{"formula": "ordered In₀.₂₅Al₀.₇₅P₀.₅As₀.₅", "sg": "R3m, no. 160", "case": "-1% biaxial strain in the (0001) plane", "xc": "SevenNet-0 (machine-learned potential)", "energy relative to the unstrained structure [meV/atom]": 2.013, "mean in-plane stress (negative in compression) [GPa]": -1.391}
{"formula": "Au1 Co1 Pd2", "sg": "P4/mmm, no. 123", "xc": "HSE06", "elastic constant C13 [GPa]": 137.1, "elastic constant C33 [GPa]": 143.3, "elastic constant C44 [GPa]": 57.90, "maximum atom-resolved spin moment [μB]": 2.441, "Poisson's ratio from the Hill-averaged bulk and shear moduli": 0.422, "aggregate compressional wave velocity VP [km/s]": 3.501}